DFT results

Within PBEsol, FeRuP2 (No. 26) is found to have a V/N of 12.0 A^3/atom.
the (11-20) In4P2AsSb surface (No. 156) (4.3 Å slab) was studied in r2SCAN, where its surface energy σ equals 0.42 J/m2.
A Ga(Al)^0 center (site 5 of 6) in Al6GaN3P4 (No. 160) (42-atom host supercell) was studied in mBEEF, where its calculated HOMO-LUMO gap equals 0.000 eV.
A Lu(Cd) center in stannite CdCu2GeTe4 (1 of 4 replaced) was studied in HSEsol, where its calculated largest eigenvalue gap in the neighborhood of the Fermi level equals 0.344 eV and its calculated HOMO-LUMO gap equals 0.000 eV.
Within SOGGA, Rh4Co4Hg4AlGa3 (P-43m) is found to have a density of states N(E) averaged over approximately EF ± 0.4 eV of 0.894 states/eV per atom, a spin polarisation near the Fermi level of -19.48 % and a highest spin moment of any atom of 0.259 μB.
Within r2SCAN+D3(BJ), a Hg(In) center in GaInSe2 (No. 51) (1 of 8 replaced) (remark: doubtful: the moment doesn't fit the electron count, so bands are partly filled on this k-mesh) is found to have a net magnetic moment of the simulation cell (spin only) of 0.556 μB and a highest spin moment of any atom of 0.041 μB.
In substituting for Ge in La2Ni2GeAs (P-6m2) (1 in 4) was studied in MS-PBEl (remark: doubtful: it includes the strain energy of another functional's geometry), where its substitutional energy equals 1.41 eV.
The (111) surface of Rb2MnI6 (Fm-3m) (6.4 Å film) was studied in PBEsol+DMFT, where its calculated bandgap energy equals 0.67 eV.
Within HSE06, FeAsSe (P21/c) is found to have an E_form of -0.04 eV atom⁻¹.
Within HSE06, a Sb(Te) center (site 1 of 3) in MoWSeTe3 (No. 25) (1 of 12 replaced) (remark: doubtful: it includes the strain energy of another functional's geometry) is found to have a substitutional energy of 1.42 eV.
Within LDA, the (010) GaAuCa2 surface (No. 38) (8.2 Å slab) is found to have a calculated bandgap energy of 0.00 eV.
Within PBEsol, the (110) AlCu2Ta surface (No. 99) (6.0 Å slab) is found to have a surface energy σ of 2.15 J/m2.
Within PBEsol, AlOsMoLi (No. 216) is found to have a ν (Hill average) of 0.286, a vL (polycrystal) of 5.855 km s⁻¹, a transverse elastic wave velocity in the polycrystal of 3.206 km s⁻¹ and a Debye temperature from elastic constants of 445.9 K.
Within BLYP, the (100) RuHfSi surface (No. 62) (15.9 Å slab) is found to have a density of states N(E) averaged over approximately EF ± 0.2 eV of 0.622 states/eV per atom.
the (100) MnSr2O3F surface (No. 129) (7.6 Å slab) was studied in PBEsol (remark: not the ground state), where its total magnetic moment per atom equals 0.57 μB per atom.
A Cu(Ir) center in RhIr (No. 166) (1 of 16 replaced) was studied in LDA (remark: doubtful: it includes the strain energy of another functional's geometry), where its substitutional energy equals 0.25 eV.